Formula; Space group; System; Theory; Remark; Result; measured
Au₅SnAs₂; Immm; -; LDA; -; density of states within about 0.4 eV of the Fermi energy 0.390 states/eV per atom; -
Mg₃Ge₂; P4₃2₁2; -; r2SCAN; -; atomic volume 20 Å^3/atom; -
CdAs2; Pna21; (110) surface, 9.9 Å film; LDA; -; valence band maximum below the vacuum level 4.8 eV; -
Ag₉Cu; P4/m; -; v2-sregTM; doubtful: the k-mesh, or the interpolation on it, may be too coarse; density of states within about 0.2 eV of the Fermi energy 0.271 states/eV per atom; -
LaCo₂Zn₅; Immm; (010) surface plane, d_slab = 7.2 Å; r2SCAN+rVV10; -; γ_surf 1.5 J m⁻²; -
CaWO4; I41/a; (101) surface, 9.5 Å film; PET-OMAD-S (machine-learned potential); -; γ_surf 0.6 J m⁻²; -
Zr2AgS4; I41/amd; neutral Zr vacancy, 28-atom cell, from the pure elements; HSE06; doubtful: it includes the strain energy of another functional's geometry; formation enthalpy 3.1 eV; -
Pb3Cd3S4Se2; Cm; neutral S-on-Se antisite (next to 3 Cd and 1 Pb), 36-atom cell; HSE06; -; "computed largest spacing between adjacent energy levels near the Fermi level 1.766 eV; computed E_gap (HOMO-LUMO) 1.766 eV"; -
CrN; I4/mmm; Cd_Cr, substituted fraction x = 1/16; r2SCAN+rVV10; doubtful: it includes the strain energy of another functional's geometry; substitution energy E_sub 4.4 eV; -
Ti₃MoC₃; Cmcm; (001) surface plane, d_slab = 4.3 Å; r2SCAN+SOC; doubtful: it includes the strain energy of another functional's geometry; γ_surf 1.9 J m⁻²; -
Hf₂ZrGeO₈; I-42m; Fᵢ×, cell size N_atoms = 24; LAK; -; "computed largest spacing between adjacent energy levels near the Fermi level 4.468 eV; computed E_gap (HOMO-LUMO) 0.019 eV"; -
Ba₄Sn₃O₁₀; I4/mmm; Pb_Sn (site 2 of 2), substituted fraction x = 1/6; CAM-B3LYP; -; "computed largest spacing between adjacent energy levels near the Fermi level 5.552 eV; computed E_gap (HOMO-LUMO) 5.552 eV"; -
ZnTa₂N₄; Fd-3m; Va_N×, 28-atom supercell, elemental reference states; r2SCAN; -; formation enthalpy 3.1 eV; -
MAX-phase Nb₂GaC; -; (11-20) surface plane, d_slab = 4.7 Å; optPBE-vdW; doubtful: it includes the strain energy of another functional's geometry; γ_surf 2.4 J m⁻²; -
B₅N₄As; Imm2; Cd_B (next to 4 N), substituted fraction x = 1/25; LDA; -; density of states within about 0.4 eV of the Fermi energy 0.035 states/eV per atom; -
SnHgS₂; P-3m1; -; rev-vdW-DF2; -; "arithmetic mean of the Voigt and Reuss shear moduli 13.90 GPa; modulus of elasticity (Hill average) 35.16 GPa; elastic constant C11 77.33 GPa; elastic constant C12 22.34 GPa; elastic constant C13 8.92 GPa; elastic constant C33 25.79 GPa"; -
BaMgBiF; P4/nmm; (100) surface plane, d_slab = 11.6 Å; HISS+SOC; -; valence band maximum below the vacuum level 3.4 eV; -
Ca₃Rh; Pnma; (010) surface plane, d_slab = 9.3 Å; LDA; doubtful: it includes the strain energy of another functional's geometry; γ_surf 0.8 J m⁻²; -
BeCdSe₂; I-42d; Liᵢ×, 32-atom supercell, elemental reference states; r2SCAN; -; formation enthalpy 0.9 eV; -
Ca3N2; P-3m1; (11-20) surface, 11.5 Å film; HSEsol; -; computed direct gap E_g,dir 1.486 eV; bulk Ca3N2 (α, anti-bixbyite, Ia-3): band gap = 1.55 eV
Pd₃AuBi₂Sb₆; R-3; -; PET-OMat-S (machine-learned potential); -; "arithmetic mean of the Voigt and Reuss shear moduli 20.99 GPa; modulus of elasticity (Hill average) 57.66 GPa; elastic constant C11 101.2 GPa; elastic constant C12 59.31 GPa; elastic constant C13 65.97 GPa; elastic constant C33 101.5 GPa"; -
HfZrSn₂S₈; C2/m; -; r2SCAN; -; "direction-averaged hole mass m_h (harmonic mean) 0.733 mₑ; mixing enthalpy with respect to Imma ZrSnS₄ and Imma HfSnS₄ 0.163 meV atom⁻¹"; -
HfTi4C2N3; C2/m; (001) surface, 19.3 Å film; PBEsol; -; γ_surf 2.6 J m⁻²; -
CaFeO₂Cl; C2/m; (100) surface plane, d_slab = 18.7 Å; HSE03; not the ground state; computed bandgap energy 1.9 eV; -
Ti₃IrCo₂; P4/mmm; Pt_Co, substituted fraction x = 1/8; HSE06; -; "density of states within about 0.4 eV of the Fermi energy 0.387 states/eV per atom; spin polarization near the Fermi level 55.80 %; largest on-site spin moment 1.889 Bohr magnetons"; -
Ba₂FeNbO₆; Fm-3m; Va_Fe×, cell size N_atoms = 40; LDA; "not the ground state; doubtful: the moment doesn't fit the electron count, so bands are partly filled on this k-mesh"; "total magnetic moment per cell 11.34 Bohr magnetons; largest on-site spin moment 2.964 Bohr magnetons"; -
BaBi₂O₆; Fddd; (010) surface plane, d_slab = 4.0 Å; HSEsol; -; conduction band minimum below the vacuum level 4.8 eV; -
Ir₃Si; I4/mcm; Ta_Ir (13-fold site), substituted fraction x = 1/24; HSE06; -; substitution energy E_sub -1.2 eV; -
Co₂AlSi₂; P-3m1; Mn_Al, substituted fraction x = 1/6; r2SCAN; -; substitution energy E_sub 0.7 eV; -
RuNi; P3m1; (11-20) surface plane, d_slab = 7.9 Å; HSE06; -; density of states within about 0.2 eV of the Fermi energy 0.780 states/eV per atom; -
Y₄CoAg; C2/c; (100) surface plane, d_slab = 8.1 Å; PBEsol; doubtful: the cells may differ in a second way, such as a distortion that only some of them made, so their differences needn't come from the stated change; extent of the slab's atomic coordinates along the surface normal 6.387 Å; -
Cu₂ZnSnS₄; I-4; -; DD-r2SCANH; -; "computed largest spacing between adjacent energy levels near the Fermi level 1.362 eV; computed E_gap (HOMO-LUMO) 1.362 eV"; -